GaAl4N5 (space group Cm), neutral Ga vacancy, 50-atom cell by r2SCAN50 (remark: doubtful) -> calculated largest spacing between adjacent energy levels near the Fermi level 3.615 eV
GeTe (space group P4/m, #83), (100) surface plane, thickness t = 11.1 Å by LDA -> valence band maximum below the vacuum level 4.77 eV
Cu3AsS2Se2 (space group Fmm2, #42), substitutional antimony impurity at the arsenic site, 1 out of 4 by r2SCAN -> substitution energy -0.21 eV
Cu2GaAlTe4 (space group I-42m), neutral Al vacancy, 32-atom cell, from the pure elements by r2SCAN (remark: doubtful) -> E_form 2.11 eV
HfZrCu3 (space group Cmcm), (010) surface, 12.6 Å film by HSE06 -> calculated bandgap 0.00 eV
SrKSb (space group P6_3/mmc, #194) by PBEsol -> calculated minimum direct energy gap 0.502 eV
VNbGa4P2O16 (space group I-4, #82) by r2SCAN -> atomic volume 17.3 Å^3/atom
GaInSb2 (space group Pmc2_1, #26), substitutional lead impurity at the indium site, 1 out of 8 by r2SCAN -> calculated energy of the lowest unoccupied state relative to the highest occupied state 0.000 eV
PtHf3Se8 (space group P-3m1, #164) by rVV10 (remark: doubtful: the result may have an error that comes from the set-up or the analysis) -> near-Fermi-level density of states (DOS, window half-width ≈ 0.4 eV) 0.136 states/eV per atom
Ta2SrBa3O9 (space group P-3m1, #164), substitutional rubidium impurity at the barium site (12-fold site), Rb doping level: 11.1% by r2SCAN+rVV10 -> cell spin magnetic moment 1 μ_B, largest atomic spin magnetic moment 0.116 μ_B
ZnHg4Se4Te (space group Imm2, #44) by PBEsol -> modulus of rigidity (Hill average) 15.83 GPa, VRH Young's modulus 43.08 GPa, Hill-averaged Poisson ratio 0.360, longitudinal wave velocity of the polycrystalline aggregate 3.092 km s⁻¹, transverse sound velocity v_t of the polycrystalline aggregate 1.445 km s⁻¹, θ_D^el 158.2 K
enargite-type Cu3PSe4, substitutional cobalt impurity at the copper site (site 2 of 2), 1 out of 12 by PBEsol -> substitution energy 0.68 eV